{"compound": "Pt₅Cu₃", "space_group": "Cmmm", "method": "DFT (r2SCAN)", "spectral width of the hyperbolic regime [eV]": 0.00, "⟨ε2^inter⟩ (800–2500 nm)": 59}
{"compound": "Sc₂Pd₂Zn₃", "space_group": "C2/m", "method": "DFT (r2SCAN)", "spectral width of the hyperbolic regime [eV]": 0.00, "⟨ε2^inter⟩ (800–2500 nm)": 41}
{"compound": "HfCo₇", "space_group": "P4/mmm", "method": "DFT (r2SCAN)", "spectral width of the hyperbolic regime [eV]": 0.00, "⟨ε2^inter⟩ (800–2500 nm)": 55}
{"compound": "SrPd₄Sn₂", "space_group": "I4/mcm", "method": "DFT (r2SCAN)", "spectral width of the hyperbolic regime [eV]": 0.00, "⟨ε2^inter⟩ (800–2500 nm)": 32}
{"compound": "TiMo₆", "space_group": "R-3m", "method": "DFT (r2SCAN)", "spectral width of the hyperbolic regime [eV]": 0.00, "⟨ε2^inter⟩ (800–2500 nm)": 50}
{"compound": "Sr₂IrPt₃Ge₄", "space_group": "P-4m2", "method": "DFT (r2SCAN)", "spectral width of the hyperbolic regime [eV]": 0.06, "⟨ε2^inter⟩ (800–2500 nm)": 38}
{"compound": "Li₂Mg₆Pd", "space_group": "P-3m1", "method": "DFT (r2SCAN)", "spectral width of the hyperbolic regime [eV]": 0.00, "⟨ε2^inter⟩ (800–2500 nm)": 22}
{"compound": "NiCuSn4", "space_group": "P4/mmm", "method": "DFT (r2SCAN)", "spectral width of the hyperbolic regime [eV]": 0.00, "⟨ε2^inter⟩ (800–2500 nm)": 38}